RPBE//rev-vdW-DF2 gives the reaction Ru(acac)2(CO)2* → Ru(acac)(CO)2* + acac* on Ru(10-15) (acac: acetylacetonate) (remark: this method puts whole depositions too far uphill) a ΔE_r (each adsorbed species calculated separately) of -3.08 eV.
rev-vdW-DF2 predicts that CH₂CCHC* + O* → CHCCHC* + OH* on Ir(111) (remark: not checked against measurements) has a ΔE_r (each adsorbed species calculated separately) of 0.45 eV.
optB88-vdW//rev-vdW-DF2 gives the reaction AlF* → Al* + F* on Al/Rh-terminated RhAl(110) (remark: this method puts whole depositions too far uphill) a ΔE_r (each adsorbed species calculated separately) of 1.36 eV.
optB88-vdW//r²SCAN+rVV10 gives the reaction F* + SiMe3(NMe2) → NMe2* + SiMe3F (SiMe3(NMe2) = (dimethylamino)trimethylsilane) on TiN(111) capped with a complete F layer in place of the next N layer (0.93 nm² periodic slab model) (remark: not checked against measurements) a reaction energy between isolated reactants and isolated products of 0.72 eV.
HSE06-D3(BJ)//r²SCAN+rVV10 predicts that the reaction MoCl5 → MoCl4* + Cl* at a full inhibitor layer of iodoethane (bound by EtI + H* → C2H5* + HI; 4.5 per nm²), less one molecule per cell, on a-Al₂O₃ with an OH site density of 7.2 sites/nm² (1.11 nm² periodic slab model) (remark: not checked against measurements; a product has no bond to the surface, and might desorb; a surface atom is drawn up, over an unknown barrier; one patch of a glass that a learned potential made; other bonds change too; the slab has a lower form) has an adsorbed-product state energy with respect to the isolated reactants of -2.23 eV.
HSE06-D3(BJ)//r²SCAN+rVV10 gives the reaction N-H* + SiH(NMe2)3 → N-Si(NMe2)3* + H2 (SiH(NMe2)3 = tris(dimethylamino)silane) on NH₂/NH-terminated amorphous Si₃N₄ (4.3 NH₂/nm², 4.3 NH/nm²) (1.16 nm² periodic slab model) (remark: not checked against measurements; its edge-sharing tetrahedra may be unusually reactive; one patch of a glass that a learned potential made; the slab has a lower form) an adsorbed-product state energy with respect to the isolated reactants of -1.21 eV and a reaction energy between isolated reactants and isolated products of -1.20 eV.
r²SCAN+rVV10 predicts that the etch step *MoBr + *Br → MoBr2(g) (the Mo is an adatom, and takes Br from the terrace) on Mo(110) with 0.9 Br/nm² on the terrace (in-plane supercell area: 1.12 nm2) (remark: not checked against measurements; the initial surface has a lower form) has a ΔE_r to the lowest-energy adsorbed product found of 0.03 eV.
r²SCAN+rVV10 gives the reaction Cl* + H* → HCl(g) (recombinative desorption) at the two atoms of one dimer (Si-Cl and Si-H) on otherwise clean Si(001)-(2×1) with one C substituent in the nearest equivalent top site unbonded to the site (2.36 nm² simulation cell) (remark: not checked against measurements) a reaction energy including product desorption of 2.94 eV.
r²SCAN+rVV10 predicts that the etch step (*Si)2(*SiBr)SiBr → (*Si)2SiBr2 + *Si (Br moving from its neighbour; once the site has reacted with 1 Br2) on unpassivated Si(100) surface, p(2×2) reconstruction with buckled dimers (in-plane supercell area: 1.18 nm2) (remark: not checked against measurements; other bonds change too) has a reaction energy (to the product, at the best site found) of 2.45 eV.
PBE0-D3(BJ) on r²SCAN+rVV10 geometries predicts that the reaction Si-H + HF → Si-F + H2 of one molecule with one Si-H bond in amorphous Si₅₂N₅₆H₁₆ (a model of Si-rich SiN:H at 13 at.% H concentration) (cleavage of one typical 1.47 Å bond between the attacked Si (bonded to 1 H, 3 N) and H (bonded to 1 Si)) (remark: the same calculation in r2SCAN+rVV10 missed its lab check on reaction energies; the glass is a bond-switching model) has an E(reacted glass) + E(gas-phase by-product) − E(pristine glass) − E(gas-phase reactant) of -1.20 eV.
rev-vdW-DF2 on r²SCAN+rVV10 geometries gives the reaction Si-O + HCl → Si-Cl + H-O of one molecule with one Si-O bond in organosilicate glass (SiCOH) with CH2 as a quarter of its bridges (modelled as Si32C16O48H32) (mean over 3 typical bonds) (remark: the same calculation in r2SCAN+rVV10 missed its lab check on reaction energies; the glass is a bond-switching model; at some sites the attacked bond doesn't fully break) an E(product) − E(empty glass) − E(free molecule) of 1.10 eV.
rev-vdW-DF2 predicts that loss of one H atom from adsorbed SiH₂Br₂ to the surface, forming SiHBr₂* and H*, on Si-terminated WSi₂(112) in the tetragonal phase (remark: not checked against measurements) has a ΔE_r (each adsorbed species calculated separately) of -1.29 eV.
rev-vdW-DF2 gives the reaction Ta((CH3)3CN)(N(CH3)2)(NH)* → Ta((CH3)3CN)(NH)* + N(CH3)2* on N-terminated ε-TaN(10-11) (remark: this method puts whole depositions too far uphill) a ΔE_r (each adsorbed species calculated separately) of 0.30 eV.
RPBE//r²SCAN+rVV10 predicts that the etch step (*Si)GeCl3 → *SiCl + GeCl2(g) (GeCl2 leaving; once the site has reacted with 2 HCl) on Cl-terminated Si₀.₅Ge₀.₅(100)-(2×1) with one Cl per dimer atom (at the Ge initially coordinated to three Cl (2.15, 2.16, 2.16 Å) and one Si (2.45 Å), cleavage of its 2.16 and 2.45 Å bonds, 1.22 nm² surface cell) (remark: r2SCAN+rVV10 missed its lab check on desorption; includes the strain of a crowded layer; may include the relief of strain in an etched pit; one random arrangement of the alloy) has a ΔE_r (final state: separated products) of -1.40 eV and an energy required to desorb the volatile reaction product of -0.36 eV.
HSE06-D3(BJ)//r²SCAN+rVV10 predicts that the reaction Ru(tmm)(CO)3 → Ru(tmm)(CO)2* + CO (Ru(tmm)(CO)3 = tricarbonyl(trimethylenemethane)ruthenium) on a-InGaZnO₄ with an OH site density of 6.9 sites/nm² (1.16 nm² periodic slab model) (remark: not checked against measurements; one patch of a glass that a learned potential made; the slab has a lower form) has an adsorbed-product state energy with respect to the isolated reactants of 0.26 eV, a reaction energy between isolated reactants and isolated products of 0.39 eV and an energy cost of desorbing the volatile by-product of 0.13 eV.
HSE06-D3(BJ)//r²SCAN+rVV10 predicts that the reaction triazole → C2H2N3* + H* (by N-H scission, opening one of the surface's Si-O bonds; triazole = 1,2,4-triazole) on methylated amorphous SiO₂ with 2.8 Si-CH₃/nm² and 1.4 OH/nm² (model of SiOCH) (1.45 nm² periodic slab model) (remark: not checked against measurements; one patch of a glass that a learned potential made; the slab may have a lower form) has an adsorbed-product state energy with respect to the isolated reactants of 0.43 eV.
r²SCAN+rVV10//rev-vdW-DF2 gives the reaction Ti(CH3CH(CH2)CH3)I3* → Ti(CH3C(CH2)CH3)I3* + H* on Al-terminated Al3Ti(110) (remark: this method puts whole depositions too far uphill; may include the slab's own magnetism) a ΔE_r (each adsorbed species calculated separately) of 0.53 eV.
r²SCAN+rVV10 predicts that the reaction Hf(OiPr)4 → C12H27HfO4* + H* (by C-H scission; Hf(OiPr)4 = tetraisopropoxohafnium) on bare Cu(111) surface (1.48 nm² periodic slab model) (remark: not checked against measurements) has an adsorbed-product state energy with respect to the isolated reactants of -1.32 eV.
RPBE//rev-vdW-DF2 predicts that the reaction Ni(CO)3* → Ni(CO)2* + CO* on Ni/Si-terminated NiSi(010) (axes b < a < c) (remark: this method puts whole depositions too far uphill) has a ΔE_r (each adsorbed species calculated separately) of -0.43 eV.
rev-vdW-DF2 gives ligand dissociation AlH(N(CH₃)₂)* → AlH* + N(CH₃)₂* on the Al/Ir-terminated (110) facet of IrAl (remark: this method puts whole depositions too far uphill; a bond is so stretched that an adsorbate may be little more than its pieces) a ΔE_r (each adsorbed species calculated separately) of 0.85 eV.
RPBE//rev-vdW-DF2 predicts that the reaction WHBr* → WBr* + H* on W(110) (remark: this method puts whole depositions too far uphill) has a ΔE_r (each adsorbed species calculated separately) of -0.05 eV.
rev-vdW-DF2//r²SCAN+rVV10 gives the ligand transfer F* + SiCl4 → Cl* + SiFCl3, which hands Cl to a top Hf atom (originally bonded to 5 F and 3 O) on fluorinated monoclinic HfO2(-111), with 18.3 F per nm² (1.31 nm² cell) (remark: not checked against measurements; other bonds change too; the product has a lower form; the starting site has a lower form; the surface is metastable, as it has a lower form) a ΔE (separated reactants → separated products) of 0.78 eV and an energy of the desorbed gaseous product relative to its adsorbed state of 0.69 eV.
HSE06-D3(BJ)//r²SCAN+rVV10 predicts that the etch step *ZrCl + *O + HCl(g) → *ZrCl-Cl + *O-H (HCl splitting its H-Cl bond; once the site has reacted with 1 HCl) on bare monoclinic ZrO2(-111) (1.33 nm² cell) (remark: not checked against measurements) has an E(product) − E(separated reactants) of -0.87 eV.
optB88-vdW//rev-vdW-DF2 gives AlH(CH₃)₂(ads) → Al(CH₃)₂(ads) + H(ads) on CoAl(110) with mixed Al/Co termination (remark: this method puts whole depositions too far uphill) a ΔE_r (each adsorbed species calculated separately) of -0.01 eV.